Relaxed structures from a DFT study of randomly placed Mo atoms on Zr sites in ZrN (Fm-3m); 12.0 per 100 lattice sites, or 24% of the Zr sites

They can include metastable forms, forms that only their symmetry keeps from distorting, and reference structures, such as a clean host or a free molecule. Many lattices were held, and may come from another functional. Learned potentials proposed many of the starting structures, and made any amorphous part.

A periodic cell (25 Mo, 104 N and 79 Zr atoms), relaxed in PBEsol with the lattice free:
208
Lattice="6.7363 -8.9988 6.7529 -11.2444 -6.7498 0.0164 4.499 -6.7244 -11.2302" pbc="T T T"
N -0.02 -11.215 -9.056
Zr 2.135 -6.678 -9.062
Zr -0.069 -13.457 -8.971
Zr -4.457 -13.448 -8.966
Zr -2.244 -11.277 -8.964
N -4.511 -11.246 -9.024
N -2.259 -8.96 -8.962
N 2.23 -8.954 -8.993
Zr 4.529 -8.986 -8.972
N 4.469 -6.749 -8.981
N -4.525 -15.697 -8.879
N -2.272 -13.518 -8.884
Zr 2.186 -11.2 -8.889
Zr -0.025 -9.007 -8.906
N -2.257 -15.67 -6.766
Mo -4.598 -11.166 -6.791
Mo 0.131 -11.122 -6.811
N 2.194 -6.831 -6.751
N 0.047 -17.98 -6.739
Zr -4.403 -15.813 -6.66
Zr -0.09 -15.78 -6.699
N 2.232 -15.725 -6.695
N -4.527 -13.472 -6.732
Zr 2.299 -13.485 -6.668
N 4.569 -13.455 -6.746
Zr -2.266 -13.366 -6.678
N 0.011 -13.426 -6.725
N 2.312 -11.271 -6.686
N -6.803 -11.246 -6.713
N -2.219 -11.193 -6.665
Zr 4.57 -11.237 -6.712
N 6.826 -11.221 -6.735
Mo 2.128 -9.11 -6.741
Zr -2.311 -9.021 -6.67
N 4.455 -8.998 -6.749
N -4.473 -8.854 -6.718
N -0.062 -8.932 -6.746
Zr -0.055 -6.67 -6.72
Zr 4.444 -6.745 -6.704
Zr 2.251 -4.533 -6.674
Mo -2.139 -17.832 -6.621
Zr 6.821 -13.393 -6.472
N -2.427 -18.162 -4.567
Mo -2.371 -15.936 -4.566
Mo 4.34 -13.489 -4.597
N 0.008 -11.211 -4.551
N -6.73 -8.985 -4.56
Zr 0.02 -8.996 -4.569
N -4.487 -6.738 -4.592
N 0.088 -20.253 -4.465
Zr 2.302 -20.262 -4.518
Zr -0.096 -18.016 -4.504
N 2.237 -17.981 -4.46
Zr 4.568 -17.951 -4.518
Mo 6.735 -15.907 -4.498
N -4.552 -15.65 -4.495
N -0.05 -15.741 -4.473
Zr 2.275 -15.673 -4.471
N 8.95 -15.737 -4.486
N -2.25 -13.644 -4.5
Zr -4.429 -13.382 -4.511
Zr -0.079 -13.422 -4.51
Zr 2.269 -11.287 -4.494
Zr -6.753 -11.227 -4.454
N -4.466 -11.204 -4.516
N 4.53 -11.238 -4.497
Zr -4.482 -8.981 -4.485
N -2.235 -9 -4.493
N 2.228 -8.973 -4.507
Zr 4.413 -8.933 -4.546
N 0.007 -6.749 -4.509
Mo 2.352 -6.677 -4.495
N 4.569 -6.715 -4.471
N 6.759 -18.055 -4.45
N 4.519 -15.696 -4.44
Mo 9.151 -13.59 -4.43
Mo -2.216 -11.344 -4.375
Mo 6.735 -11.053 -4.369
Zr 0.015 -4.508 -4.432
N 2.255 -4.46 -4.434
N 2.169 -13.477 -4.332
N 6.689 -13.506 -4.307
Mo -2.319 -6.642 -4.328
Mo -6.679 -9.025 -2.384
Zr -2.33 -18.056 -2.318
Zr -4.48 -15.769 -2.313
N -2.244 -15.768 -2.28
N 2.245 -15.767 -2.26
N 6.67 -15.754 -2.274
Zr -2.262 -13.463 -2.299
N -0.038 -13.477 -2.283
N 4.403 -13.469 -2.303
Zr 4.537 -11.329 -2.281
N -4.471 -8.967 -2.255
Zr -2.232 -8.977 -2.28
N -0.011 -9.002 -2.293
N 4.489 -8.991 -2.275
Zr -0.001 -6.758 -2.274
Zr -2.19 -4.495 -2.282
Mo -0.066 -2.266 -2.333
Zr -0.022 -20.262 -2.244
N -0.041 -17.988 -2.226
Zr 2.251 -18.041 -2.192
Zr 0.025 -15.691 -2.2
Zr 4.467 -15.597 -2.199
N -4.489 -13.48 -2.235
N 8.913 -13.493 -2.213
Zr -0.006 -11.255 -2.238
N 2.261 -11.319 -2.234
N 6.731 -11.313 -2.241
N -6.751 -11.21 -2.182
Zr -4.538 -11.18 -2.2
N -2.27 -11.225 -2.194
Zr 2.224 -8.961 -2.228
Zr -4.546 -6.759 -2.249
N -2.276 -6.731 -2.173
N 2.247 -6.703 -2.233
Zr 4.483 -6.724 -2.248
N 0.038 -4.504 -2.218
Zr 2.286 -4.404 -2.188
Mo 2.084 -13.598 -2.078
Mo 6.679 -13.563 -2.084
N -8.995 -8.993 -2.079
N -6.721 -6.737 -2.126
Mo 2.107 -15.554 -0.113
Mo 0.149 -13.576 -0.141
Mo 4.699 -13.378 -0.077
N -6.877 -9.022 -0.114
N -6.763 -4.495 -0.056
Zr -4.584 -4.541 -0.082
N -2.244 -18.014 0.002
Zr 0.054 -18.028 0.019
N -0.024 -15.753 0.047
N -4.47 -15.747 -0.004
Zr -2.251 -15.738 0.037
N -2.16 -13.509 -0.009
N 2.395 -13.484 0.019
Zr -4.538 -13.441 0.026
Mo -6.616 -11.395 -0.005
N 0.015 -11.322 0.03
Zr 6.712 -11.316 -0.025
N -4.43 -11.213 0.018
Zr -2.21 -11.246 0.017
Zr 2.238 -11.245 -0.008
N 4.484 -11.203 0.002
Zr -4.626 -8.966 -0.028
N -2.299 -8.995 0.001
Zr 0.011 -8.986 0.028
N 2.275 -8.993 0.001
Zr 4.52 -8.996 0.022
N -8.98 -6.842 0.047
Zr -2.234 -6.751 -0.002
N 4.487 -6.798 0.007
N -4.497 -6.74 -0.002
N 0.002 -6.704 0.024
Zr 2.262 -6.722 0.034
N -2.246 -4.481 -0.006
Zr 0.095 -4.428 0.032
Zr -2.287 -2.237 -0.037
N -0.045 -2.236 -0.043
Zr -0.003 -0.025 -0.019
N 4.414 -15.658 0.06
N 6.815 -13.496 0.107
Mo -6.726 -6.708 0.144
N 2.419 -4.48 0.06
Mo -9.087 -9.089 0.175
N 0.052 -13.515 2.139
N 4.521 -13.499 2.148
Zr -6.851 -9.033 2.116
N 6.766 -11.264 2.199
Zr -4.554 -11.232 2.244
Zr 2.233 -8.988 2.234
Zr 4.466 -6.662 2.241
Mo 2.12 -4.401 2.17
Zr -2.247 -17.963 2.338
Zr -4.48 -15.762 2.319
N -2.213 -15.751 2.304
Zr 0.015 -15.729 2.299
N -4.495 -13.494 2.284
Zr -2.196 -13.518 2.308
Zr 2.282 -13.546 2.285
N -2.248 -11.255 2.251
Zr 0.052 -11.303 2.323
N 2.279 -11.253 2.32
Zr 4.528 -11.259 2.296
N -6.853 -11.214 2.321
N -4.55 -8.993 2.258
Zr -2.234 -8.992 2.269
N 0.009 -9.003 2.308
N 4.489 -8.987 2.305
N -2.258 -6.73 2.268
Zr 0.051 -6.72 2.28
N 2.263 -6.667 2.326
N -0.084 -4.489 2.265
Mo -0.058 -13.409 4.425
N -4.493 -15.748 4.54
N -2.287 -13.533 4.528
N 2.242 -13.411 4.48
Zr -2.214 -11.279 4.509
N 4.409 -11.262 4.511
N -0.002 -11.214 4.521
N 2.273 -8.888 4.536
N 4.509 -6.682 4.541
Zr -2.148 -15.813 4.58
Zr -4.555 -13.474 4.553
Mo 2.143 -11.052 4.607
Zr 0.077 -8.952 4.568
Zr 4.471 -9.018 4.559

A periodic cell (25 Mo, 104 N and 79 Zr atoms), relaxed in PBEsol with the lattice free:
208
Lattice="-11.2574 -0.0025 -6.7755 -4.4602 8.9653 8.9661 4.4784 8.9979 -8.9897" pbc="T T T"
N -6.687 8.882 -13.564
Mo -4.411 9.059 -13.464
Mo -4.576 11.084 -11.462
Zr -8.959 6.743 -11.315
N -8.986 8.973 -11.303
Zr -6.675 8.968 -11.318
N -6.782 11.211 -11.273
N -6.736 6.743 -11.191
Zr -4.497 6.741 -11.19
N -4.527 8.966 -11.152
Zr -2.365 9.022 -11.192
N -0.028 9.027 -11.214
N -8.979 13.481 -11.211
Zr -9.022 4.45 -9.065
Mo -2.104 6.793 -9.126
N -6.785 8.959 -9.059
N -4.4 11.165 -9.127
Mo -2.119 11.418 -9.088
N -6.745 13.47 -9.076
N -6.823 4.477 -9.005
N -9 6.722 -9.019
Zr -6.65 6.723 -8.964
N -4.345 6.719 -8.982
Zr -9.004 8.994 -9.016
Zr -0.095 8.95 -8.968
N 2.16 9.01 -8.981
N -2.336 9.072 -8.977
Zr -6.689 11.199 -9.016
N -8.99 11.253 -9.048
Zr -8.965 13.519 -8.969
Mo -4.582 8.987 -8.875
Mo -4.599 6.873 -6.887
Zr -2.163 13.409 -6.889
N -6.783 2.253 -6.753
N -9.056 4.478 -6.778
N -4.566 4.625 -6.825
N -6.815 6.743 -6.787
N -2.36 6.766 -6.819
N 2.182 6.756 -6.782
Zr -2.358 8.904 -6.788
N -8.993 8.983 -6.759
Zr -6.67 8.953 -6.8
N -0.029 8.994 -6.758
Zr 2.305 8.966 -6.795
Zr -8.998 11.222 -6.777
N -6.722 11.227 -6.79
Zr -4.48 11.191 -6.819
N -2.178 11.203 -6.809
N 2.321 11.173 -6.758
N -4.487 13.428 -6.798
N -9.029 13.482 -6.775
Mo -6.817 13.458 -6.788
Mo -8.839 15.679 -6.802
N -6.674 15.708 -6.787
N -11.105 15.805 -6.814
Zr -9.066 2.202 -6.738
Zr -6.716 4.508 -6.72
Zr -2.425 4.623 -6.748
Zr -9.037 6.72 -6.72
Zr -0.064 6.743 -6.729
N -4.501 8.978 -6.622
Mo 0.128 11.198 -6.636
N -8.993 2.391 -4.568
Mo -4.468 4.364 -4.556
Mo -11.143 6.56 -4.575
Zr -6.565 6.737 -4.598
N -4.369 6.767 -4.637
N -6.772 8.98 -4.55
Zr -6.704 11.225 -4.573
N -4.465 11.282 -4.571
Zr 2.208 11.257 -4.561
N -11.216 13.414 -4.565
Zr -8.989 13.548 -4.592
Zr -6.809 15.735 -4.583
Zr -11.147 2.132 -4.534
N -4.55 2.192 -4.472
Zr -6.798 2.279 -4.482
N -11.362 4.396 -4.523
N -6.827 4.522 -4.514
Zr -0.021 4.48 -4.529
N 2.24 4.533 -4.515
N -2.284 4.571 -4.511
Mo -9.142 4.675 -4.549
N 0.088 6.737 -4.504
N -8.92 6.792 -4.529
Mo -2.105 6.811 -4.526
N -11.234 8.863 -4.478
Zr -9.036 8.978 -4.499
N -2.324 8.992 -4.543
Zr -0.041 8.981 -4.54
Zr -11.276 11.182 -4.485
N -8.997 11.25 -4.499
Zr -2.229 11.236 -4.532
N -2.236 13.448 -4.548
N -6.747 13.493 -4.512
Zr -4.485 13.5 -4.549
Zr 0.024 13.497 -4.52
N -4.484 15.717 -4.51
N -9.071 15.826 -4.548
Mo -4.563 9.13 -4.355
N -0.012 11.241 -4.444
Mo -11.299 15.628 -4.441
Zr -11.214 4.468 -2.391
N -8.987 13.496 -2.365
N -6.743 15.749 -2.351
Mo 0.054 15.765 -2.449
N -9.01 4.424 -2.321
Zr -6.761 4.474 -2.317
N -4.538 4.514 -2.32
Zr -2.322 4.546 -2.278
N -11.249 6.712 -2.334
Zr -9.057 6.748 -2.35
N -6.731 6.734 -2.327
Zr -4.427 6.704 -2.346
Zr -0.072 6.722 -2.311
Zr -2.271 8.925 -2.311
N -13.432 8.999 -2.256
N -8.929 9.007 -2.287
Zr -6.688 8.992 -2.315
N 0.005 8.99 -2.252
N -11.282 11.2 -2.284
N -6.741 11.249 -2.259
Zr -4.494 11.238 -2.306
N -2.259 11.184 -2.29
Zr -0.027 11.268 -2.25
Zr -11.194 13.478 -2.292
N -4.52 13.476 -2.289
N -0.009 13.54 -2.283
N -2.205 15.686 -2.265
N -6.835 2.247 -2.247
Zr 0.003 2.23 -2.249
Zr -4.541 2.306 -2.201
N -2.28 2.258 -2.227
N -0.028 4.487 -2.226
N -2.256 6.735 -2.237
Mo -11.163 8.95 -2.21
N -4.485 8.971 -2.208
Zr -8.957 11.277 -2.222
Mo -2.249 13.4 -2.171
Zr -6.79 13.512 -2.17
Zr -4.53 15.704 -2.222
Mo -9.093 13.379 -0.178
N -6.817 4.537 -0.095
N -13.5 6.708 -0.051
N -8.983 6.716 -0.081
Zr -6.707 6.733 -0.059
N -4.423 6.687 -0.092
N -6.756 8.896 -0.061
Zr -9.01 8.981 -0.069
Zr -11.257 11.187 -0.095
Zr -2.23 11.25 -0.061
Zr 0.012 13.587 -0.053
Zr -2.095 15.753 -0.062
Mo -0.077 0.116 -0.005
N -0.044 2.326 0.009
Zr -9.02 4.449 -0.036
Mo -4.661 4.449 -0.042
N -2.37 4.54 0.041
Zr -11.26 6.742 -0.007
N 0.009 6.715 -0.03
Zr -13.519 8.893 -0.012
Zr -0.042 8.918 0.015
N -11.256 8.963 0.026
Zr -4.498 9.002 -0.031
N -2.263 9.041 -0.032
Mo -6.683 11.064 0.016
N -13.482 11.166 0.019
N -8.951 11.221 -0.004
N -4.458 11.247 -0.04
N 0.002 11.247 0.004
N -6.813 13.458 -0.001
Zr -4.512 13.511 -0.034
N -2.227 13.489 0.025
N -4.349 15.719 -0.001
N -4.491 2.264 0.111
Zr -2.276 2.257 0.051
Zr -0.07 4.536 0.108
Mo -2.188 6.861 0.101
N -4.466 4.386 2.119
Zr -4.415 6.679 2.125
N -2.121 6.544 2.215
Zr -8.958 6.717 2.2
N -6.705 6.689 2.221
Zr -2.201 8.908 2.224
N -8.984 9.001 2.202
Zr -6.711 9.004 2.187
N -4.447 8.952 2.225
Zr -4.508 11.226 2.221
Zr -8.951 11.268 2.211
N -6.732 11.285 2.225
N -4.51 13.473 2.206
Zr -2.176 13.484 2.233
N -13.548 8.886 2.31
Zr -11.268 8.987 2.262
N -2.249 11.197 2.276
Mo -2.395 4.3 2.358
N -4.421 6.719 4.349
Zr -2.211 6.698 4.443
Zr -6.637 6.674 4.533
Zr -4.451 8.944 4.483
N -11.162 8.984 4.493
Zr -8.97 8.951 4.471
N -6.711 8.975 4.483
N -4.54 11.194 4.474
Zr -6.789 11.274 4.467
Mo -2.305 11.301 4.589
N -4.457 8.945 6.744
Zr -6.653 8.962 6.775

A periodic cell (25 Mo, 104 N and 79 Zr atoms), relaxed in PBEsol with the lattice free:
208
Lattice="-0.0355 -8.99 8.9955 -4.4789 8.9625 8.9858 -13.494 -2.2837 -2.2319" pbc="T T T"
Zr -13.503 -4.534 0.03
N -13.468 -2.254 -0.003
Mo -6.652 -2.156 0.044
N -11.236 -0.022 0.044
Zr -8.989 -0.023 0.04
Zr -11.197 -2.303 0.057
N -8.907 -2.273 0.192
Zr -11.184 -4.527 2.239
N -9.031 -4.469 2.177
Zr -6.885 -4.453 2.156
Zr -4.538 -2.271 2.203
N -2.267 -2.248 2.236
N -8.978 0.039 2.234
Zr -6.816 -0.024 2.246
Mo -4.349 2.148 2.188
N -13.477 -4.555 2.301
Zr -13.527 -2.289 2.252
N -11.272 -2.261 2.291
N -6.809 -2.235 2.262
N -13.474 -0.017 2.262
Zr -11.149 -0.037 2.31
N -4.55 -0.048 2.264
Zr -2.283 0.033 2.26
N -11.267 2.228 2.283
N -6.714 2.216 2.26
Mo -9.041 -2.194 2.434
Mo -9.015 -0.183 4.35
N -9.005 2.148 4.443
N -13.523 -6.787 4.529
Zr -6.78 -6.725 4.518
Zr -9.009 -4.592 4.488
N -11.265 -4.527 4.535
N -6.774 -4.501 4.49
N -2.27 -4.535 4.535
Zr -11.201 -2.264 4.515
Zr -6.82 -2.255 4.536
N -4.566 -2.27 4.519
Zr -2.275 -2.267 4.488
N -15.668 -0.063 4.525
N -6.804 -0.055 4.534
Zr -4.529 0.025 4.532
N -2.293 0.005 4.535
Zr -6.794 2.143 4.494
Zr -15.745 2.196 4.488
N -13.474 2.231 4.469
Zr -11.205 2.158 4.548
N -4.566 2.233 4.488
Zr -2.303 2.236 4.484
N -11.253 4.423 4.506
N -2.241 4.421 4.454
Zr -13.465 -9.003 4.565
Zr -11.27 -6.802 4.55
N -9.018 -6.796 4.622
Zr -13.541 -4.576 4.577
Zr -4.529 -4.561 4.55
N -13.5 -2.297 4.559
N -9.006 -2.345 4.601
Zr -13.491 -0.026 4.594
N -11.232 -0.041 4.569
N -15.705 4.45 4.555
Mo -4.373 -6.854 6.617
N -9.122 -0.054 6.627
Mo -11.204 -9.088 6.73
N -13.514 -8.962 6.748
N -6.697 -6.793 6.746
N -2.302 -2.265 6.717
N -11.271 -2.167 6.72
N -6.753 -2.222 6.747
N -4.571 -0.018 6.744
Mo -13.397 2.046 6.652
Zr -8.942 2.142 6.747
N -15.669 2.172 6.749
N -6.647 2.248 6.709
N -11.206 2.267 6.749
N -13.47 4.32 6.721
N -9.009 4.448 6.72
Zr -6.749 4.439 6.694
N -4.492 4.498 6.697
Zr -13.507 -11.239 6.767
N -8.984 -9.035 6.778
N -11.34 -6.776 6.781
Zr -9.01 -6.752 6.78
N -2.214 -6.766 6.78
Mo -13.634 -6.711 6.817
N -4.537 -4.664 6.813
N -13.486 -4.519 6.817
Zr -11.274 -4.471 6.835
N -9.039 -4.511 6.752
Mo -6.774 -4.548 6.795
Zr -2.249 -4.485 6.834
Zr -4.541 -2.362 6.813
Zr -9.013 -2.237 6.794
Zr -15.809 -0.081 6.804
N -13.552 -0.11 6.798
Zr -2.282 -0.025 6.777
Mo -11.385 0.127 6.81
Mo -6.861 0.11 6.805
Mo -4.341 2.296 6.789
Zr -15.677 4.422 6.796
Zr -11.258 4.49 6.77
N -15.702 6.64 6.753
Zr -9.019 6.698 6.769
Zr -13.499 -2.29 6.851
Zr -13.462 6.654 6.889
Mo -11.278 -2.416 8.842
Zr -13.493 -8.978 8.925
N -9.003 -6.771 8.926
N -4.544 -6.655 8.923
Mo -4.727 -4.397 8.947
Mo -2.137 -2.388 8.893
Zr -11.333 2.216 8.936
Zr -6.698 2.178 8.922
Mo -13.562 4.53 8.904
Zr -4.546 -8.977 9.018
N -2.28 -8.958 8.951
N -6.783 -8.937 9.008
Zr -11.261 -6.767 9.003
N -13.527 -6.717 9.044
Zr -6.701 -6.696 8.981
Zr -2.384 -6.726 8.995
N -6.861 -4.523 9.003
N -2.414 -4.52 9
N -15.762 -4.427 8.993
N -9.044 -2.299 9.025
Zr -6.76 -2.332 8.982
N -4.439 -2.228 8.982
Mo -15.866 -2.147 8.974
Zr -13.42 -0.083 9.01
N -11.241 -0.071 9.022
Zr -9.029 -0.076 8.979
N -6.767 -0.062 9
N -2.254 -0.115 9.015
N -15.668 0.018 8.989
Zr -4.505 0.001 8.967
Zr -15.62 2.239 9.015
N -13.473 2.224 9.011
N -9.029 2.19 8.98
N -15.759 4.443 9.002
Zr -4.512 4.401 8.96
N -11.281 4.505 8.978
Zr -8.962 4.474 8.977
N -6.737 4.453 8.961
N -8.918 6.734 8.967
Zr -6.718 6.733 8.977
N -4.472 6.733 8.958
N -11.298 -4.566 9.058
Zr -9.068 -4.528 9.076
Zr -13.563 -4.42 9.094
N -13.555 -2.245 9.143
N -4.51 2.184 9.072
Mo -9.083 -6.702 11.083
N -2.211 -6.707 11.227
Zr -6.806 -4.564 11.247
N -4.53 -4.567 11.158
Zr -2.265 -4.475 11.169
N -15.635 -2.392 11.205
N -11.113 -2.281 11.151
N -6.644 -2.312 11.215
Zr -4.451 -2.292 11.175
Mo -8.805 -2.152 11.198
Zr -15.706 -0.101 11.162
Zr -6.795 -0.074 11.218
N -13.477 -0.007 11.239
N -4.532 -0.034 11.205
N -11.253 2.217 11.221
Zr -9.019 2.221 11.215
N -6.696 2.192 11.235
Zr -6.726 4.446 11.23
N -4.444 4.398 11.208
Zr -13.541 -6.756 11.258
Mo -15.81 -4.663 11.335
N -13.557 -4.498 11.281
Zr -11.247 -4.429 11.285
N -9.046 -4.435 11.262
Zr -11.273 -0.158 11.264
N -9.025 0.002 11.25
N -15.722 2.168 11.261
N -9.039 4.458 11.261
Mo -13.372 -2.285 11.372
Mo -4.335 2.143 11.378
Mo -13.459 2.241 11.45
N -6.779 -4.545 13.448
Mo -11.368 -2.325 13.357
N -4.546 -2.276 13.447
Zr -6.798 -2.238 13.446
N -15.735 -0.074 13.445
N -6.71 -0.025 13.439
Zr -4.413 -0.022 13.41
N -9.023 2.186 13.424
Zr -4.511 4.425 13.428
Zr -13.506 -4.467 13.458
Zr -9.057 -4.491 13.451
Zr -4.513 -4.549 13.451
Zr -15.723 -2.286 13.495
N -9.08 -2.277 13.457
Zr -13.524 -0.06 13.485
N -11.259 -0.057 13.488
Zr -8.995 -0.038 13.529
Zr -6.775 2.181 13.541
N -13.516 -2.264 13.585
N -4.487 2.192 13.555
N -11.283 -2.31 15.696
N -6.765 -2.27 15.712
Zr -4.464 -2.265 15.676
Mo -6.879 -0.024 15.661
N -4.52 -0.033 15.71
Zr -11.258 -0.107 15.752
N -9.058 -0.056 15.761
